Computed values

FePSe$_3$ [R$\bar{3}$], (0001) in-plane biaxial strain of -2.4%
functional: PBE+D3(BJ)
remark: doubtful
out-of-plane strain ε$_⊥$ for the (0001) orientation: 4.259 %

Sn3SeTe2 [P-3m1], +1.2% biaxial strain in the (0001) plane
functional: DFT (PBEsol)
out-of-plane strain ε$_⊥$ for the (0001) orientation: -1.303 %